Computed values

crystal	space group	case	theory	theoretical energy gap [eV]
Ag1 Cu2 Ru1(11-20) surface	#156	8.0 Å thin film	HSE	0.00
BaGa2Ge2	I4/mmm	-	HSE	0.00
Au1 Hf1 Zn4(11-20) surface	#191	4.3 Å thin film	GGA-PBEsol	0.00
GaAl2N2P	P3m1	(11-20) surface, 6.7 Å film	HISS	2.32